Computed values

When Al3CoPa2 [P63/mmc] (no spin) is calculated with DFT-r2SCAN, the mass per unit volume is 9.22 g/cm^3, the cohesion energy is 5.03 eV/atom and the total density of states (TDOS) at E_F is 0.553 per eV per atom.

We ran DFT-r2SCAN on Mg2N3Nb [C2/c] and found that its mass per unit volume is 4.14 g/cm^3, its decomposition energy ΔE_d (compound minus competing phases) is -165 meV/atom and its cohesion energy is 5.28 eV/atom.